At the HSE06+D3 level, Au2Ga2Se3S [Pm] (on the lattice of Au2Al2Se3S) shows a lowest optical phonon at the zone centre (negative if imaginary) of 41.95 cm⁻¹.

At the Buckingham (force field) level, anatase titania [I4_1/amd] (+1.6% strain along the [001] axis, no transverse cell relaxation) shows a lowest optical phonon at the zone centre (negative if imaginary) of 223.0 cm⁻¹.

According to PET-OMAD-S (machine-learned potential), orthorhombic dicobalt nitride [Pnnm] ((001) plane strained biaxially by +2.4%, remaining dimensions unchanged) has a lowest optical phonon at the zone centre (negative if imaginary) of 159.6 cm⁻¹.

According to r²SCAN, orthorhombic Ga5InAs6 [Pmm2] has a lowest optical phonon at the zone centre (negative if imaginary) of 51.48 cm⁻¹, a mean lattice thermal conductivity at 300 K of 22.16 W/(m K) and a mean lattice thermal conductivity at 300 K with a single isotope of each element of 22.41 W/(m K).

At the GGA-PBEsol level, monoclinic Sc4Se3STe2 [C2] (remark: doubtful) shows a mean electronic relative permittivity of 12.02 and a long-wavelength refractive index (mean over directions) of 3.467.

According to GGA-PBEsol, InAl3P3Sb [P3m1] has a bulk modulus of 71 GPa.

At the HSE level, rhombohedral Al3In2P2Sb3 [R3m] shows a calculated smallest direct gap of 0.473 eV and a hole mass (harmonic mean over directions) of 0.205 m_e.

According to rMS-RPBEl, orthorhombic Al4CS2O2 [Cmc2_1] (remark: doubtful: the cell and its end members may not have kept one structure) has an energy of mixing from Al4CO4 and Al4CS4 in the Cmc21 structure of 108.6 meV/atom.

According to r²SCAN, monoclinic Ge5C [P2_1] (+4.5% strain along the [010] axis, no transverse cell relaxation) has a mean distance to the nearest neighbour of 2.195 Å, a shortest distance from C to its first shell of neighbours of 2.024 Å and a longest distance from C to its first shell of neighbours of 2.167 Å.

According to GGA-PBEsol, orthorhombic ZnNiHf4 [Cmmm] has an elastic Debye temperature of 263.0 K.

At the r²SCAN+SOC level, tetragonal PbZnAg2Te4 [I-42m] (at a pressure of 4 GPa) shows a volume of 30.5 Å³ per atom.

At the r²SCAN level, monoclinic PbSi3 [C2/m] shows a lowest optical phonon at the zone centre (negative if imaginary) of 37.18 cm⁻¹.